Ge2Si5C (P3m1)
functional: r2SCAN
density of states within about 0.4 eV of the Fermi energy: 0.062 states/eV per atom

HfTaC$_{2}$ (R$\bar{3}$m), substitutional Ti on the Ta site, substituted fraction x = 1/7
functional: PBEsol
density of states within about 0.4 eV of the Fermi energy: 0.265 states/eV per atom

Pd$_{16}$Te$_{15}$Cl (P$\bar{6}$m2)
functional: HSE06
density of states within about 0.4 eV of the Fermi energy: 0.427 states/eV per atom

ScTi$_{2}$InC (P4/mmm), neutral C self-interstitial, supercell of 30 atoms
functional: r2SCAN-L
density of states within about 0.4 eV of the Fermi energy: 0.619 states/eV per atom

Pd$_{6}$CuIn$_{5}$ (C2/m)
functional: BEEF-vdW
density of states within about 0.4 eV of the Fermi energy: 0.373 states/eV per atom

Mg$_{3}$ZrIr$_{4}$ (P4/mmm)
functional: OFR2
density of states within about 0.4 eV of the Fermi energy: 0.402 states/eV per atom

Ti$_{17}$Sn (P6/mmm), dopants close together
functional: LDA
density of states within about 0.4 eV of the Fermi energy: 1.161 states/eV per atom

Ti$_{8}$C$_{5}$ (R$\bar{3}$m), substitutional Si on the C site (site 3 of 3), substituted fraction x = 1/10
functional: MS1
remark: doubtful: the average over energy may be far from the value at the Fermi level itself, and can even change the other way
density of states within about 0.4 eV of the Fermi energy: 0.494 states/eV per atom

LaAu$_{5}$Ga$_{2}$Sn (P4/mmm)
functional: HSE06
density of states within about 0.4 eV of the Fermi energy: 0.338 states/eV per atom

Sc4Zn3Al (R-3m)
functional: PBEsol
density of states within about 0.4 eV of the Fermi energy: 0.754 states/eV per atom

Sc$_{4}$AgCu$_{2}$Ga (R$\bar{3}$m)
functional: optB86b-vdW
density of states within about 0.4 eV of the Fermi energy: 0.866 states/eV per atom

Ca3AuIn3Ge2 (P31m), neutral Au-on-In antisite, 27-atom cell
functional: r2SCAN
density of states within about 0.4 eV of the Fermi energy: 0.243 states/eV per atom